With HSE06-D3(BJ)//r2SCAN+rVV10, we obtain for a neutral N atom on Si's site in 2×1 reconstructed (001) surface of 3C-SiC covered with H (1.52 nm² cell) (remark: r2SCAN+rVV10 missed its lab check; includes a rearrangement of the surface; the dopant has lost some of that site's bonds) an E_seg, 9th → 3rd layer, between dimer rows (negative if favorable) of 0.15 eV and a segregation energy from the ninth to the third atomic layer (under a dimer row), negative if favourable of -0.80 eV.
Calculations on a neutral Te atom on Si's site in clean Si(001)-2×1, strained by +1.5% in its plane (2.44 nm² cell) with RPBE//r2SCAN+rVV10 (remark: r2SCAN+rVV10 missed its lab check; its electronic state is in doubt; may include the trapping of the dopant's carrier) yield an E_seg, 9th → 3rd layer, between dimer rows (negative if favorable) of -0.75 eV, a segregation energy from the ninth to the third atomic layer (under a dimer row), negative if favourable of -0.69 eV and a segregation energy from layer 9 to layer 4 (between dimer rows), negative if favorable of -0.65 eV.